Calculated properties

- W4SeTe7 (space group Pm), ε_biax = +3% in the (001) plane: r2SCAN+D3(BJ) calculated energy band gap 0.00 eV
- Zr4HfO10 (space group I4/m), ε_biax = +0.75% in the (001) plane: LDA calculated energy band gap 3.13 eV